DFT results

wurtzite GaN (space group #186), (Fe(Ga)–V(N)) defect complex, charge +2, spin 2, about Cs symmetry, nucleus: Ga with 4 N at 1.92 to 1.95 Å, 3.24 Å from the atom with the most spin; DFT-HSE06; Voronoi atomic spin population ρ: 0.008 electrons; site-projected net spin of s character (PAW sphere): 0.003 electrons; integrated p spin density inside the atomic PAW sphere: 0.006 electrons; d-projected spin magnetization within the atom's PAW sphere: 0.003 electrons
rutile O2Sn, V(Sn), charge -3, spin 1/2, about C1 symmetry, nucleus: Sn with 6 O at 1.93 to 2.12 Å, 2.1 Å from the atom with the most spin; DFT-HSE06; Voronoi atomic spin population ρ: -0.005 electrons; site-projected net spin of s character (PAW sphere): -0.004 electrons; integrated p spin density inside the atomic PAW sphere: -0.007 electrons; d-projected spin magnetization within the atom's PAW sphere: -0.001 electrons; f-projected spin magnetization within the atom's PAW sphere: 0.002 electrons
diamond cubic Si (space group #227), (In(Si)–Sn(Si)) defect complex, charge 0, spin 1/2, about C3v symmetry, nucleus: Si with 3 Si at 2.34 to 2.35 Å and 1 Sn at 2.52 Å, 2.52 Å from the atom with the most spin, mean of 3 alike; PBEsol on HSE06 geometries; Voronoi atomic spin population ρ: 0.025 electrons
α-quartz SiO2 (space group P3221), Zr on Si's site next to interstitial H, charge 0, spin 1/2, about C1 symmetry, nucleus: Si with 4 O at 1.61 to 1.67 Å, 3.14 Å from the atom with the most spin; DD-PBE0 on HSE06 geometries (remark: this charge is never the stable one); Voronoi atomic spin population ρ: 0.071 electrons
4H-CSi (space group #186), (F(C)–V(C)) defect complex, 4H polytype, charge +2, spin 1/2, on the quasi-cubic site of C and the quasi-cubic site of C, about C1 symmetry, nucleus: Si with 3 C at 1.86 to 1.91 Å and 1 Si at 2.60 Å, 3.2 Å from the atom with the most spin; PBEsol on HSE06 geometries; Voronoi atomic spin population ρ: 0.165 electrons
β-N4Si3, (C(Si)–C(Si)) defect complex, charge -1, spin 1/2, about C1 symmetry, nucleus: Si with 4 N at 1.73 to 1.78 Å, 2.99 Å from the atom with the most spin; PBEsol on HSE06 geometries (remark: this charge is never the stable one); Voronoi atomic spin population ρ: 0.016 electrons
zinc-blende GeSi (space group #216), (V(Ge)–F(i)) defect complex, an ordered alloy, charge -1, spin 1, about Cs symmetry, nucleus: Si with 4 Ge at 2.40 to 2.42 Å, 2.42 Å from the atom with the most spin, mean of 2 alike, the higher in isotropic coupling's size of 2 such; PBEsol on HSE06 geometries; Voronoi atomic spin population ρ: 0.052 electrons
rutile TiO2 (space group P42/mnm), Fe on Ti's site, charge +1, spin 3/2, about C2v symmetry, nucleus: Ti with 6 O at 1.92 to 2.02 Å, 2.94 Å from the atom with the most spin, mean of 2 alike; DFT-HSE06 (remark: this charge is never the stable one; the ground state is unsure); Voronoi atomic spin population ρ: 0.002 electrons; site-projected net spin of s character (PAW sphere): 0.002 electrons; integrated p spin density inside the atomic PAW sphere: 0.002 electrons
zinc-blende InP, V(In), charge -2, spin 1/2, about C3v symmetry, nucleus: In with 4 P at 2.55 to 2.58 Å, 2.56 Å from the atom with the most spin, mean of 3 alike; r2SCAN on HSE06 geometries; Voronoi atomic spin population ρ: 0.002 electrons
monoclinic HfO2, P(O), charge +2, spin 1/2, on the O site with 3 Hf at a mean 2.08 Å, about C1 symmetry, nucleus: Hf with 6 O at 2.04 to 2.20 Å and 1 P at 2.50 Å, 2.5 Å from the atom with the most spin; PBEsol on HSE06 geometries (remark: this charge is never the stable one); Voronoi atomic spin population ρ: 0.050 electrons
zinc-blende AsGa (space group #216), (V(As)–V(Ga)) defect complex, charge -1, spin 1/2, about Cs symmetry, nucleus: Ga with 4 As at 2.45 to 2.47 Å, 4.07 Å from the atom with the most spin; PBEsol on HSE06 geometries (remark: this charge is never the stable one); Voronoi atomic spin population ρ: 0.020 electrons
3C-GaP, (V(Ga)–V(P)) defect complex, charge +2, spin 1, about Cs symmetry, nucleus: P with 4 Ga at 2.36 to 2.37 Å, 7.63 Å from the atom with the most spin, mean of 2 alike; r2SCAN on HSE06 geometries; Voronoi atomic spin population ρ: 0.035 electrons
bixbyite In2O3, (Sn(In)–V(In)) defect complex, charge -1, spin 1/2, on the In site with 6 O at a mean 2.18 Å and the In site with 6 O at a mean 2.19 Å, about C1 symmetry, nucleus: Sn with 6 O at 1.99 to 2.15 Å, part of the defect, 5.36 Å from the atom with the most spin; DFT-HSE06 (remark: this charge is never the stable one); Voronoi atomic spin population ρ: 0.000 electrons
HfZrO4 (space group Pc), Si on Hf's site, polar orthorhombic phase, Hf and Zr in alternate (001) planes, charge +1, spin 1/2, about C1 symmetry, nucleus: Si with 4 O at 1.62 to 1.70 Å and 1 Zr at 2.94 Å, part of the defect, 3.3 Å from the atom with the most spin; r2SCAN on HSE06 geometries; Voronoi atomic spin population ρ: -0.001 electrons
monoclinic O2Zr (space group #14), (F(i)–H(i)) defect complex, charge -1, spin 1/2, about C1 symmetry, nucleus: Zr with 7 O at 2.06 to 2.23 Å, 3.42 Å from the atom with the most spin; DD-PBE0 on HSE06 geometries (remark: this charge is never the stable one); Voronoi atomic spin population ρ: 0.031 electrons
alpha-Al2O3 (space group #167), Cu(i), charge +2, spin 1/2, about Ci symmetry, nucleus: Cu with 6 O at 1.93 to 2.06 Å and 2 Al at 2.25 Å, part of the defect and with the most spin; PBEsol on HSE06 geometries; Voronoi atomic spin population ρ: 0.569 electrons